[r²SCAN] WFe (#221): magnetic moment = 0.97 μB/atom
[r²SCAN] TiV3N4 (#194) (remark: the magnetic order is undecided): magnetic moment = 0.08 μB/atom
[r2SCAN+U+rVV10] TiW2O7 (#4) (remark: the magnetic order is undecided): magnetic moment = 0.20 μB/atom
[r²SCAN] InMo3N5 (#12): magnetic moment = 0.00 μB/atom
[r²SCAN] MgTi3B (Pm-3m): magnetic moment = 0.00 μB/atom
[r2SCAN+rVV10] SiSb4 (#11): magnetic moment = 0.00 μB/atom
[r²SCAN] SrGe2 (P-3m1): magnetic moment = 0.00 μB/atom
[r²SCAN] HfNbSi2 (#14): magnetic moment = 0.00 μB/atom
[r²SCAN] Ta15CrC16 (#229): magnetic moment = 0.00 μB/atom
[r²SCAN] hexagonal BaTcO3: magnetic moment = 0.00 μB/atom
[r2SCAN+rVV10] KGaSn7 (#215): magnetic moment = 0.00 μB/atom
[r²SCAN] FeNi4SbTe2 (#7): magnetic moment = 0.00 μB/atom
[r2SCAN+rVV10] GaSb3O6 (#193): magnetic moment = 0.00 μB/atom
[r²SCAN] Fe2Co3Sn (P4/nmm): magnetic moment = 1.83 μB/atom
[r²SCAN] ZrTaN3 (#161): magnetic moment = 0.00 μB/atom
[r²SCAN] LaFe2CAs (Cmcm): magnetic moment = 0.00 μB/atom
[r²SCAN] La2In3N5 (#166): magnetic moment = 0.00 μB/atom
[r2SCAN+rVV10] CsH (Pm-3m): magnetic moment = 0.00 μB/atom
[r2SCAN+rVV10] Sc2TiSnO6 (#165): magnetic moment = 0.00 μB/atom
[r²SCAN] SrNbVO6 (#14): magnetic moment = 0.00 μB/atom
[r²SCAN] GeIrF8 (C2/c) (remark: the magnetic order is undecided): magnetic moment = 0.10 μB/atom
[r2SCAN+U] wolframite-type NiWO4: magnetic moment = 0.00 μB/atom
[r²SCAN] GeNb2O5 (#47): magnetic moment = 0.00 μB/atom
[r²SCAN] ScHgAl (#194) (remark: the magnetic order is undecided): magnetic moment = 0.00 μB/atom